Compound, Space group, System, Theory, Remark, Result
ZrGeTe, P4/nmm, r2SCAN structure, r²SCAN + Boltzmann transport with a constant mean free path, not checked against measurements, "three-axis average of the transverse orbital MR at a field-mean free path product of 100 T nm 3.8 %; three-axis average of the transverse orbital MR at a field-mean free path product of 1000 T nm 120 %; orbital Δρ/ρ (B ∥ I, three-axis average, Bℓ = 100 T nm) 2.9 %; orbital Δρ/ρ (B ∥ I, three-axis average, Bℓ = 1000 T nm) 56 %"
InP, -, "Sn_P, charge -1, no free-carrier scattering, 1e20 defects/cm³", r²SCAN + T-matrix and Boltzmann transport, this method missed its lab check on dopants that give free carriers; the defect's scattering is probably a little low, phonon heat conductivity at a temperature of 200 K 35.9 W/(m K); phonon heat conductivity at a temperature of 400 K 19.7 W/(m K); phonon heat conductivity at a temperature of 600 K 13.5 W/(m K)
Al(CH2CHCH2)Cl* on Al/Co-terminated CoAl(110), -, -, rev-vdW-DF2, -, minimum bond length from adsorbed-species aluminum to surface cobalt 2.25 angstrom; shortest bond from adsorbate Al to surface Al 2.79 angstrom; minimum bond length from adsorbed-species carbon to surface cobalt 2.05 angstrom; maximum C–C bond distance in the adsorbate 1.49 angstrom; length of the Al–C bond in the adsorbed state 2.40 angstrom; length of the Al–Cl bond in the adsorbed state 2.12 angstrom
gaseous CI2, -, name: diiodomethylene, binary-encounter-Bethe (BEB) theory on Hartree-Fock orbitals with an ωB97M-V threshold, not checked against measurements, total electron-impact ionization cross section at 10 eV 0.268 Å²; total electron-impact ionization cross section at 12 eV 1.37 Å²; total electron-impact ionization cross section at 15 eV 3.58 Å²; total electron-impact ionization cross section at 20 eV 6.66 Å²; total electron-impact ionization cross section at 30 eV 10.1 Å²; total electron-impact ionization cross section at 50 eV 12.1 Å²
GaN, -, "Au_Ga, net spin 2 μB at charge 0 and 1 μB at charge -1", DFT-r2SCAN, such values missed their lab check, "reorganisation energy λ for q = 0, starting at the q = -1 equilibrium geometry 0.40 eV; electron–phonon coupling strength (Huang–Rhys factor) in charge state 0, from the geometry of charge state -1 15; accepting-mode phonon energy ħΩ for charge state 0, along the 0/-1 configuration coordinate 19 meV; reorganisation energy λ for q = -1, starting at the q = 0 equilibrium geometry 0.41 eV; electron–phonon coupling strength (Huang–Rhys factor) in charge state -1, from the geometry of charge state 0 15; accepting-mode phonon energy ħΩ for charge state -1, along the 0/-1 configuration coordinate 20 meV"
wurtzite AlN co-doped with Mg (16.7% of cation sites) and Hf (16.7% of cation sites), -, "(0001) film at +2% biaxial strain, one quasi-random Al32Mg8Hf8N48 cell", r²SCAN+rVV10, not checked against measurements, "low-frequency dielectric constant for E ⊥ c, clamped cell 9.19; static k value along c at fixed strain 13.43"
amorphous In-Ga-Zn oxide (In:Ga:Zn = 2:1:2), -, "Ga atom (bonded to 4 O at 1.82 to 1.90 Å), defect-free, quenched sample 3", HSE06 on r²SCAN geometries, such values missed their lab check; a learned potential made the glass, NQCC C_Q for Ga-71 -12.2 MHz
Si, -, "Fe_Si, net spin 4 μB at charge 0 and 5 μB at charge -1", DFT-r2SCAN, the spin is unsure, mass-weighted lattice relaxation ΔQ between the 0 and -1 charge states 1.20 amu^½ Å; largest atomic displacement between the 0 and -1 charge states 0.07 angstrom
aqueous cleavage of the Si-O bond of Si(CH=CH2)(OH)2-OSiH3 (a cluster model of a low-k film or a silane's monolayer) by water (helped by H3PO4), -, "3 further explicit waters, etchant at 1 mol/L, associative path", LC-ωPBE-D3(BJ)/SMD//B3LYP-D4, "this method missed its lab check; in ωB97M-V/SMD it lies below a neighboring minimum, so is no barrier from that side", "TS2 free energy referenced to the free reactants (H-transfer step, T = 25 °C) 78.9 kJ mol⁻¹"
pair of neutral Y and Pd atoms in vacuum, -, "lowest electronic state found, relative to the separate atoms", scalar-relativistic MP2, not checked against measurements, interatomic potential at 0.9 Å 316.3 eV; interatomic potential at 1 Å 190.2 eV; interatomic potential at 1.1 Å 116.1 eV; interatomic potential at 1.2 Å 71.12 eV; interatomic potential at 1.3 Å 43.19 eV; interatomic potential at 1.4 Å 25.46 eV
cubic Au, Fm-3m, "one oxygen atom captured by a single vacancy, O next to 3 Au, including the vacancy's formation, O taken from H2O with release of H2", RPBE on rescaled r²SCAN geometries, not checked against measurements, dissolution energy neglecting zero-point vibrations 3.78 eV; ZPE-corrected solution energy (ZPE from r2SCAN) 3.54 eV
clean β2(2×4) reconstruction of GaAs(001), -, "reaction AsH2C(CH3)3(g) → AsHC(CH3)3* + H* (dissociative adsorption; AsHC(CH3)3 goes to the Ga atom and H to the As atom) at a threefold atom at the trench's edge and the dimer atom that it bears (bare Ga and bare As), 2.55 nm² cell", HSE06-D3(BJ)//r²SCAN+rVV10, not checked against measurements, adsorption energy before reaction (negative if bound) -1.44 eV; reaction energy from separated reactants to product -1.17 eV
4H-SiC, P6_3mc, "Cr_Si, 4H polytype, charge -2, spin 2, on the quasi-cubic site of Si, about C3v symmetry, nucleus: Si with 4 C at 1.83 to 1.91 Å, 3.07 Å from the atom with the most spin, mean of 3 alike", DFT-HSE06, the isotropic part lacks core polarization, isotropic HFCC of ²⁹Si -5.75 MHz; axial component b of the ²⁹Si hyperfine tensor (A∥ = a + 2b) -0.69 MHz
monoclinic HfO2, -, "Cu_Hf, charge -1, spin 1, about C1 symmetry, nucleus: Cu with 6 O at 1.92 to 2.31 Å, part of the defect and with the most spin", PBEsol on HSE06 geometries, the ground state is unsure, local spin population from Voronoi analysis 0.890 electrons
bcc Mo(211) roughened by 0.75 monolayer of its own atoms on random lattice sites, -, "mean of 2 samples, 146 Å² surface cell", DFT-r2SCAN, not checked against measurements, fraction of reflected electrons with conserved in-plane wavevector 0.41; electron band-switching probability on reflection 0.40
amorphous Ta2O5 with 4.7×10¹⁴ OH/cm², -, "reaction O-H* + Ru(EtCp)2 → O-Ru(EtCp)* + EtCpH (Ru(EtCp)2 = bis(ethylcyclopentadienyl)ruthenium) at a full inhibitor layer of aniline (bound by aniline + OH* → C6H6N* + H2O; 3.9 per nm²), less one molecule per cell,, 1.27 nm² cell, gas at 10 Pa", transition-state theory on rev-vdW-DF2//r²SCAN+rVV10, "not checked against measurements; from a constrained structure, not a true saddle; one patch of a glass that a learned potential made; the slab has a lower form; with estimated vibrations", log10 of the backward rate constant (s⁻¹) at 250 °C 12.8